{"formula": "t-HfO2 (101) slab in vacuum (P42/nmc, 2 cation layers)", "case": "4 oxygen per 45 Å² of each face exchanged for 2 fluorine apiece, indices for lattice parameters 3.6, 3.6 and 5.2 Å", "xc": "one-shot HSE06 on r²SCAN+rVV10 orbitals and geometries", "remark": "not checked against measurements", "ΔE_bulk of the parent phase relative to the m-phase (P21/c) [meV per cation]": 155.5}
{"formula": "unsupported 4-cation-layer ZrO2 (111) slab cleaved from the cubic Fm-3m phase", "case": "both faces clean, not allowed to lower its symmetry", "xc": "HSE06 on r²SCAN+rVV10 geometries", "remark": "not checked against measurements", "ΔE_bulk of the parent phase relative to the m-phase (P21/c) [meV per cation]": 169.9}